First-principles data

According to r²SCAN, Na2PbOTe [P4/mmm, tetragonal] has a hole conductivity effective mass (directional harmonic mean) of 0.083 mₑ and a median optical excitation energy of 2.490 eV.

According to r²SCAN, Cs2NaTaTe4 [I-42m, tetragonal] has a hole conductivity effective mass (directional harmonic mean) of 0.919 mₑ and a maximum phonon frequency at Γ (simulation cell) of 214.4 1/cm.

At the r2SCAN+D3(BJ) level, Mg2ScNbO6 [C2/m, monoclinic] shows a hole conductivity effective mass (directional harmonic mean) of 1.174 mₑ.

At the TPSS level, Cd4Hg2S4TeSe [P1, triclinic] shows a hole conductivity effective mass (directional harmonic mean) of 0.143 mₑ.